Calculated properties

rhombohedral Ba4As2HBr (R-3m, No. 166), +3% (0001) biaxial strain by SOGGA → mean electronic relative permittivity 6.941, long-wavelength refractive index (mean over directions) 2.635
rhombohedral BaLaNO (R3m, No. 160) by HSE06 → lattice constant a 3.795 Å, lattice constant c 19.03 Å, density 6.426 g/cm³, mean distance to the nearest neighbour 2.602 Å, shortest distance from O to its first shell of neighbours 2.710 Å, longest distance from O to its first shell of neighbours 2.724 Å